Simulation summary

r2SCAN+U run on Ba2ZnNiO5 [Pmc21], neutral O vacancy, O-rich finished: formation energy = 0.80 eV
r2SCAN meta-GGA run on Ni6SnSb [Pmm2] finished: bulk modulus = 188 GPa
r2SCAN meta-GGA run on ScRu2Al [Fm-3m, #225] finished: density = 7.72 g/cm³, energy above competing phases = 35 meV/atom, cohesive energy = 5.65 eV/atom, states at Fermi level = 0.99 per eV per atom
r2SCAN+rVV10 run on InTiTe2 [R-3m] finished: net magnetic moment = 0.00 μB/atom
r2SCAN meta-GGA run on Ti8C3N4 [I4/mmm], (110) surface finished: surface energy = 1.76 J/m2
r2SCAN meta-GGA run on Ta3In2C2 [P-3m1] finished: volume = 15.6 Å³/atom
r2SCAN meta-GGA run on La4Pd3O10 [C2/m, #12] finished: volume = 14.6 Å³/atom
r2SCAN meta-GGA run on FeRh [P4/nmm, #129] finished: lead of parallel spins over the best other order = 28 meV per magnetic atom
the study of doping limits (r2SCAN+rVV10, against HSE06's band edges) run on WTeSe [P-6m2, #187] finished: n-type doping limit below the conduction-band bottom = -1.11 eV
r2SCAN meta-GGA run on Zn15GeS16(110) [I-43m, #217] (remark: perhaps lowered by a distortion) finished: surface energy = 0.68 J/m2
r2SCAN meta-GGA run on Mg3Sc(AsO4)(SO4)3(112) [P-4m2, #115] finished: surface energy = 1.14 J/m2
r2SCAN, without spin-orbit coupling, over all directions run on wurtsalt ZnZrN2 finished: mean electron effective mass = 1.39 m_e